Calculated properties

low-density a-InGaZnO4 (ρ = 5.53 g/cm³), Zn atom (bonded to 4 O; 2.97 Å from the defect) at interstitial H (charge -1; as H on metal; nearest metals Zn at 1.6 Å, Ga at 2.0 Å, Zn at 3.0 Å, Zn at 3.1 Å and In at 3.2 Å); r2SCAN (remark: such values missed their lab check; a learned potential made the glass; usually not the lowest form at this charge); nuclear quadrupole coupling constant C_Q of ⁶⁷Zn: -21.6 MHz; EFG asymmetry parameter η: 0.69